Simulation summary

r2SCAN+rVV10, against HSE06's band edges predicts that the H interstitial in hexagonal MoTe2 has a defect donor level below the conduction band edge of 0.16 eV, a deepest defect level measured from the nearest band edge of 0.16 eV and a H⁺ interstitial formation energy at the valence band edge of 0.47 eV.
r²SCAN gives Ti15Ga5Sn4 (Ima2) an enthalpy of formation of -0.5 eV/atom.
r²SCAN gives Bi12HfO20 (P1) a magnetic moment per atom of 0.0 Bohr magnetons per atom.
HSE06 with spin-orbit coupling predicts that InSe (Pnnm) has a difference between the direct and fundamental band gaps (HSE06+SOC) of 0.42 eV and a HSE06 band gap reduction due to spin-orbit coupling of 0.01 eV.